Calculated properties

Fe13Ga9 (#12), point defect H_{i}^{0}, supercell of 44 atoms by r²SCAN -> average DOS within approximately ±0.4 eV of the Fermi level 0.476 states/eV per atom, spin polarisation in the vicinity of the Fermi level -36.81 %, net μ_spin per cell 64.62 Bohr magnetons, maximum local spin moment 2.794 Bohr magnetons
GdVO4 (gadolinium vanadate) (#141), point defect Sr_{Gd}, substitution level 1/6 by vdW-DF2 -> net μ_spin per cell 34.01 Bohr magnetons, maximum local spin moment 6.755 Bohr magnetons
Co3AgPd2Sb6 (#148) by PET-OMat-S (machine-learned potential) -> average volume per atom 19.4 Å3/atom
ScAlO3 (scandium aluminate) (#11) by mTASK (remark: doubtful) -> directionally averaged hole effective mass (harmonic mean) 2.516 m_0
AgMnBr3 (010) surface (#12), thickness t = 12.2 Å by HISS -> computed electronic band gap 4.39 eV
TaNbCr2B4 (#8) by PBEsol -> average volume per atom 9.7 Å3/atom
MgCuP (#186) by sX-LDA -> computed electronic band gap 0.56 eV
IrCo2Ni (11-20) surface (#187), thickness t = 7.8 Å by r2SCAN+rVV10 -> work function φ 4.57 eV
NaTaBr6 (#12), ultrathin sheet, 1L by SG4 (remark: doubtful: it includes the strain energy of another functional's geometry) -> formation energy from the elements -1.13 eV/atom
Tl2TeCl2Br4 (#12) by r²SCAN -> average volume per atom 32.4 Å3/atom
Cd3Zn2S5, (100) film, about 8 Å thick ({110} on the underlying cubic axes), with Se for the outermost S by HSE06 -> electron affinity (EA) 3.63 eV
Ga2AlN3 (P-4m2), C substituting for N (site 1 of 3), 1 in 24 by PBEsol+D3 (remark: doubtful) -> net μ_spin per cell 0.333 Bohr magnetons, maximum local spin moment 0.125 Bohr magnetons
HfTi7S8 (#187) by PBEsol -> formation energy from the elements -1.64 eV/atom
NbRh (001) surface (#10), thickness t = 11.3 Å by OFR2 -> work function φ 4.28 eV
Cd5S2Se3 (#5), point defect O_{i}^{0}, 40-atom cell, chemical potentials of the pure elements by r²SCAN -> defect formation energy 0.14 eV
Mg2Cd6TeSSe6 (#1) by MACE-MPA-0 (machine-learned potential) -> average volume per atom 29.8 Å3/atom